DFT results

When a 2D sheet of MoSSe is calculated with DFT-PBEsol (remark: doubtful), the IP is 6.02 eV.

When a 2D sheet of ReS2Se2V (+0.5% in-plane uniaxial strain perpendicular to the shortest lattice vector) is calculated with PW91 (remark: doubtful), the IP is 5.29 eV.